Ca2Pd6ZnB (space group R-3m, no. 166) was studied in r2SCAN, where its volume-specific absorption cross-section σ_abs/V of a small sphere in H₂O (400–700 nm) equals 18 μm²/μm³ and its volume-specific absorption cross-section σ_abs/V of a small sphere in H₂O (700–1350 nm) equals 4.8 μm²/μm³.

RhAuBi2 (space group P-3m1) was studied in r2SCAN, where its volume-specific absorption cross-section σ_abs/V of a small sphere in H₂O (400–700 nm) equals 14 μm²/μm³ and its volume-specific absorption cross-section σ_abs/V of a small sphere in H₂O (700–1350 nm) equals 4.3 μm²/μm³.

Within r2SCAN, Zr6PtAl2 (space group P-62m, no. 189) is found to have a volume-specific absorption cross-section σ_abs/V of a small sphere in H₂O (400–700 nm) of 14 μm²/μm³ and a volume-specific absorption cross-section σ_abs/V of a small sphere in H₂O (700–1350 nm) of 5.4 μm²/μm³.

Within r2SCAN, HfCoB3 (space group Cmcm) is found to have a volume-specific absorption cross-section σ_abs/V of a small sphere in H₂O (400–700 nm) of 13 μm²/μm³ and a volume-specific absorption cross-section σ_abs/V of a small sphere in H₂O (700–1350 nm) of 3.2 μm²/μm³.

LaRuGa (space group Pnma) was studied in r2SCAN, where its volume-specific absorption cross-section σ_abs/V of a small sphere in H₂O (400–700 nm) equals 14 μm²/μm³ and its volume-specific absorption cross-section σ_abs/V of a small sphere in H₂O (700–1350 nm) equals 3.9 μm²/μm³.

AuSc4SeS2 (space group P2/m) was studied in r2SCAN, where its volume-specific absorption cross-section σ_abs/V of a small sphere in H₂O (400–700 nm) equals 33 μm²/μm³ and its volume-specific absorption cross-section σ_abs/V of a small sphere in H₂O (700–1350 nm) equals 8.0 μm²/μm³.

La2Pt6Sb (space group C2/m) was studied in r2SCAN, where its volume-specific absorption cross-section σ_abs/V of a small sphere in H₂O (400–700 nm) equals 16 μm²/μm³ and its volume-specific absorption cross-section σ_abs/V of a small sphere in H₂O (700–1350 nm) equals 5.0 μm²/μm³.

BaCu2Zn (space group R-3m, no. 166) was studied in r2SCAN, where its volume-specific absorption cross-section σ_abs/V of a small sphere in H₂O (400–700 nm) equals 31 μm²/μm³ and its volume-specific absorption cross-section σ_abs/V of a small sphere in H₂O (700–1350 nm) equals 6.1 μm²/μm³.